Simulation summary

According to r2SCAN, an In atom (bonded to 5 O; 2.66 Å from the defect) at interstitial H (charge +1; as a hydroxyl; nearest metals Ga at 2.5 Å, Ga at 2.6 Å, Zn at 2.6 Å, In at 2.7 Å and Ga at 2.9 Å) in underdense amorphous InGaZnO₄ of density 5.24 g/cm³ (remark: not checked against measurements; a learned potential made the glass; without the cell's charged background, about 0.2 eV higher per unit of positive charge; with the core hole its sign may differ) has an initial-state In 1s binding-energy shift (relative to its element's mean in the defect-free film) of 0.21 eV and an initial-state In 1s binding-energy shift (relative to the same atom without the defect) of 0.24 eV.